alpha-alumina (space group R-3c, no. 167), manganese atom occupying an aluminum lattice site, charge +1, spin 3/2, about C3 symmetry, nucleus: Al with 6 O at 1.85 to 1.96 Å, 3.28 Å from the atom with the most spin, mean of 3 alike; DD-PBE0 on HSE06 geometries (remark: the isotropic part lacks core polarization); isotropic ²⁷Al hyperfine coupling a: 2.03 MHz; axial ²⁷Al hyperfine coupling b (A∥ = a + 2b): 0.71 MHz
wurtzite aluminum nitride, germanium atom occupying an aluminum lattice site next to a zinc atom occupying an aluminum lattice site, charge -1, spin 1/2, about C1 symmetry, nucleus: Al with 4 N at 1.89 to 1.90 Å, 5.21 Å from the atom with the most spin; r2SCAN on HSE06 geometries (remark: this charge is never the stable one; the isotropic part lacks core polarization); isotropic ²⁷Al hyperfine coupling a: 13.8 MHz; axial ²⁷Al hyperfine coupling b (A∥ = a + 2b): 0.48 MHz